DFT results

β-Ga2O3 (space group C2/m), C on O's site next to a vacancy of O, on the O site with 4 Ga neighbours at a mean 2.01 Å and the O site with 3 Ga neighbours at a mean 1.87 Å, net spin 1 μB at charge +3 and 0 μB at charge +2 / hybrid DFT (HSE06) (remark: one charge is never the lowest (negative U); the pair isn't bound at some charges; such values missed their lab check) / emission linewidth at 0 K for electron capture by the +3 charge state 0.57 eV